DFT results

tetracobalt nitride in Pm-3m, +1.5% biaxial strain in the (111) plane / r2SCAN (remark: without LO-TO splitting) / highest Γ-point phonon frequency 646 1/cm